DFT results

Task: estimate the DFT-r2SCAN result for AuMgO2 in #65.
Answer: average on-site IFC (Mg) 138 N/m, average on-site IFC (Au) 346 N/m and average on-site IFC (O) 197 N/m

Q: What does r2SCAN+rVV10 give for PtRb2Se2 in #71?
A: The average on-site IFC (Rb) is 34 N/m, the average on-site IFC (Pt) is 195 N/m and the average on-site IFC (Se) is 122 N/m.

Task: estimate the DFT-r2SCAN result for IrCuSiS4 in #74.
Answer: average on-site IFC (Cu) 73 N/m, average on-site IFC (Ir) 388 N/m, average on-site IFC (Si) 193 N/m and average on-site IFC (S) 208 N/m

Q: What does r2SCAN+U give for rhombohedral lanthanum nickel manganite in #148?
A: The average on-site IFC (La) is 171 N/m, the average on-site IFC (Ni) is 234 N/m, the average on-site IFC (Mn) is 465 N/m and the average on-site IFC (O) is 174 N/m.

Q: What does DFT-r2SCAN give for fluorite-type platinum dialuminide in #225?
A: The average on-site IFC (Pt) is 167 N/m and the average on-site IFC (Al) is 113 N/m.

Task: estimate the r2SCAN+rVV10 result for MnGe2Te4 in #166.
Answer: average on-site IFC (Mn) 99 N/m, average on-site IFC (Ge) 79 N/m and average on-site IFC (Te) 83 N/m

Q: What does DFT-r2SCAN give for LaCaSrSbO6 in #7?
A: The average on-site IFC (Sr) is 115 N/m, the average on-site IFC (Ca) is 177 N/m, the average on-site IFC (La) is 177 N/m, the average on-site IFC (Sb) is 587 N/m and the average on-site IFC (O) is 176 N/m.

Task: estimate the DFT-r2SCAN result for Sr3MgGe2 in Ibam.
Answer: average on-site IFC (Sr) 60 N/m, average on-site IFC (Mg) 59 N/m and average on-site IFC (Ge) 70 N/m